When Te at a substitutional site (Te_Si) in Si (charge +1, spin 1/2, about Td symmetry, nucleus: Si with 4 Si at 2.35 to 2.36 Å, 3.87 Å from the atom with the most spin, mean of 12 alike) is calculated with PBEsol on HSE06 geometries (remark: probably depends on the cell's size; sensitive to the k-mesh; the isotropic part lacks core polarization), the Fermi-contact hyperfine coupling a for silicon-29 is -1.40 MHz and the anisotropic part b of the silicon-29 hyperfine interaction (where A∥ = a + 2b) is -0.52 MHz.

When B at the C position (B_C) in 3C-SiC (3C polytype, charge +1, spin 1, about C3v symmetry, nucleus: Si with 3 C at 1.89 Å and 1 B at 1.93 Å, 1.93 Å from the atom with the most spin) is calculated with HSE06 (remark: the ground state is unsure; the isotropic part lacks core polarization), the Fermi-contact hyperfine coupling a for silicon-29 is 19.7 MHz and the anisotropic part b of the silicon-29 hyperfine interaction (where A∥ = a + 2b) is 0.55 MHz.

When C at an interstitial site (Cᵢ) in beta-Si₃N₄ (charge 0, spin 1, about Cs symmetry, nucleus: Si with 4 N at 1.73 to 1.74 Å, 5.25 Å from the atom with the most spin) is calculated with HSE06 (remark: the isotropic part lacks core polarization), the Fermi-contact hyperfine coupling a for silicon-29 is -4.12 MHz and the anisotropic part b of the silicon-29 hyperfine interaction (where A∥ = a + 2b) is -0.32 MHz.

When a pair made of H at an interstitial site and C at the N position (Hᵢ–C_N) in sinoite (Si₂N₂O) (charge -1, spin 1/2, about C1 symmetry, nucleus: Si with 1 O at 1.64 Å, 3 N at 1.74 to 1.84 Å and 1 H at 1.80 Å, 1.8 Å from the atom with the most spin) is calculated with DD-PBE0 on HSE06 geometries (remark: this charge is never the stable one; the isotropic part lacks core polarization), the Fermi-contact hyperfine coupling a for silicon-29 is -63.7 MHz and the anisotropic part b of the silicon-29 hyperfine interaction (where A∥ = a + 2b) is -13.3 MHz.

When Au at an interstitial site (Auᵢ) in alpha-quartz SiO₂ (charge 0, spin 1/2, about C1 symmetry, nucleus: Si with 4 O at 1.62 to 1.71 Å and 1 Au at 2.42 Å, 2.42 Å from the atom with the most spin) is calculated with DD-PBE0 on HSE06 geometries (remark: this charge is never the stable one; the isotropic part lacks core polarization), the Fermi-contact hyperfine coupling a for silicon-29 is -60.8 MHz and the anisotropic part b of the silicon-29 hyperfine interaction (where A∥ = a + 2b) is -8.69 MHz.

When a pair made of a Si vacancy and an O vacancy (V_Si–V_O) in tetragonal HfSiO₄ (space group I4₁/amd, no. 141) (charge -1, spin 1/2, about C1 symmetry, nucleus: Si with 4 O at 1.62 to 1.63 Å, 3.74 Å from the atom with the most spin) is calculated with PBEsol on HSE06 geometries (remark: this charge is never the stable one; the isotropic part lacks core polarization), the Fermi-contact hyperfine coupling a for silicon-29 is -27.8 MHz and the anisotropic part b of the silicon-29 hyperfine interaction (where A∥ = a + 2b) is -3.13 MHz.

When P on Ge's site next to a vacancy of Si in zinc-blende SiGe (space group F-43m) (an ordered alloy, charge -1, spin 1, about C3v symmetry, nucleus: Si with 4 Ge at 2.40 to 2.43 Å, 2.43 Å from the atom with the most spin, mean of 6 alike) is calculated with DD-PBE0 on HSE06 geometries (remark: the ground state is unsure; the isotropic part lacks core polarization), the Fermi-contact hyperfine coupling a for silicon-29 is -15.2 MHz and the anisotropic part b of the silicon-29 hyperfine interaction (where A∥ = a + 2b) is -3.11 MHz.